First-principles data

At the HSE06 level, Pt5PdCu6 (P2/m) shows a density of states within about 0.4 eV of the Fermi level of 0.474 states/eV per atom.

At the PBEsol level, a (110)-oriented surface of Gd2OS2 (P2_1/c) (10.6 Å slab) shows a largest spin moment on one atom of 6.853 μB.

According to HISS, a Cu_Rh center (next to 3 Cr and 9 Rh) in CrRh3 (P-6m2) (sublattice concentration 1/27) (remark: doubtful: the cell isn't fully relaxed) has a density of states within about 0.4 eV of the Fermi level of 0.640 states/eV per atom.

According to optB86b-vdW, Mg6IrPd2 (P-3m1) (remark: doubtful: it includes the strain energy of another functional's geometry) has a formation energy of -0.40 eV/atom.